DFT results

| Formula | Symmetry | System | Functional | Remark | Result | experiment |
|---|---|---|---|---|---|---|
| La2LuScO6 | #146 | - | r2SCAN meta-GGA | - | hole mass (harmonic mean over directions) 1.162 m_e | - |
| lithium hydride | #166 | neutral lithium self-interstitial (Li_i), biaxially strained by -2.4% in the (111) plane, supercell of 54 atoms, hydrogen-rich | r²SCAN+rVV10 | doubtful: it includes the strain energy of another functional's geometry | formation energy 4.20 eV | - |
| spinel cadmium aluminate | #227 | - | SevenNet-0 (machine-learned potential) | - | volume 10.9 Å³ per atom | - |
| Al2B12CN13 | #1 | far configuration | HSE06 hybrid DFT | - | theoretical widest gap near the Fermi level 2.010 eV; theoretical gap between filled and empty levels 1.780 eV; net spin moment of the cell 2 μB; largest spin moment on one atom 0.261 μB | - |
| ZrTaVSi6 | P2 | - | LDA+SOC | doubtful: it includes the strain energy of another functional's geometry | formation energy -0.54 eV per atom | - |
| tantalum pentoxide | #65 | - | HSE03 | - | theoretical widest gap near the Fermi level 3.296 eV; theoretical gap between filled and empty levels 3.296 eV | Ta2O5 (phase not stated): band gap 4.0 eV (n-type) |
| Rb2Pb2Cl3IBr2 | Pmm2 | - | GGA-PBEsol | - | volume 39.2 Å³ per atom | - |
| titanium disulfide | - | ultrathin sheet | GGA-PBE | - | theoretical band gap 0.74 eV | - |